Simulation summary

We ran PET-OMAD-S (machine-learned potential) on Ag1 Cl1 Se1 Sr1 [P4/nmm] and found that its GH is 18.95 GPa, its Young's modulus E in the Hill approximation is 49.70 GPa, its single-crystal elastic constant C11 is 77.01 GPa, its single-crystal elastic constant C12 is 30.72 GPa, its single-crystal elastic constant C13 is 33.08 GPa and its single-crystal elastic constant C33 is 53.55 GPa.

When As3 Cs2 K2 Mg4 Sb1 [I4mm] is calculated with DD-r²SCANH, the calculated energy gap is 2.10 eV.

When O6 Pb3 W1 [C2/m] is calculated with HSE06 hybrid DFT, the D_calc is 9.579 g/cm^3, the average distance from each atom to its closest neighbor is 2.074 Å, the a-axis length is 9.977 Å, the cell parameter along the b axis is 5.789 Å, the lattice parameter c is 6.385 Å and the cell angle beta (conventional cell) is 122.1 degrees.

When Ge3 S3 Se2 Te1 [P3m1] is calculated with rVV10, the E_f is -0.15 eV atom⁻¹.

We ran DFT (PBEsol) on As1 Ba1 Mg2 P1 [P3m1] and found that its E_f is -0.95 eV atom⁻¹.

When C2 Hf1 Si1 [P6_3mc] is calculated with TASK, the orientationally averaged effective hole mass (harmonic average) is 0.532 mₑ.

When Ca4Pd4ZnAg [C2/m] is calculated with PET-OMAD-S (machine-learned potential), the polycrystalline transverse sound velocity is 2.151 km s⁻¹ and the Debye temperature ΘD from the average sound velocity is 260.4 K.

We ran rVV10 on H2 Hf1 Te1 [R-3m] and found that its single-crystal elastic constant C44 is 8.94 GPa and its Voigt-Reuss-Hill Poisson ratio ν_VRH is 0.278.